{"formula": "amorphous In-Ga-Zn-O (In:Ga:Zn = 2:1:1)", "case": "O atom (bonded to 2 In and 1 Zn; 3.74 Å from the defect) at interstitial H (charge +1; as a hydroxyl; nearest metals Zn at 2.3 Å, In at 2.6 Å, In at 2.7 Å, In at 2.9 Å and In at 2.9 Å)", "xc": "LAK on r²SCAN geometries", "remark": "such values missed their lab check; a learned potential made the glass", "NQCC C_Q for ¹⁷O [MHz]": 3.89}
{"formula": "amorphous In-Ga-Zn-O (In:Ga:Zn = 5:1:6)", "case": "O atom (bonded to 2 In and 2 Zn; 3.71 Å from the defect) at interstitial H (charge -1; as a hydroxyl; nearest metals In at 2.2 Å, Zn at 2.4 Å, Zn at 2.5 Å, In at 2.5 Å and In at 2.9 Å)", "xc": "DFT (r2SCAN)", "remark": "such values missed their lab check; a learned potential made the glass; metals trap two of the electrons, and in HSE06 such forms are almost never as stable as charge +1; includes a lasting rearrangement of the glass", "NQCC C_Q for ¹⁷O [MHz]": 2.48, "electric-field-gradient (EFG) asymmetry η": 0.26}